DFT results

RPBE predicts that the (100) surface of IrTe2 [Pa-3] (slab: large) has a ΔE_ads(NH3) at the RPBE level of -0.21 eV.
RPBE gives the Zr2CN4 (10-11) surface [P-3m1] a ΔE_ads(NH3) at the RPBE level of -0.62 eV.
RPBE predicts that the TaCaN2 (10-14) surface [R-3m] has a ΔE_ads(NH3) at the RPBE level of -0.41 eV.
RPBE predicts that the GaCoW2 (001) surface [P4/nmm] (slab: large) has a ΔE_ads(NH3) at the RPBE level of -0.51 eV.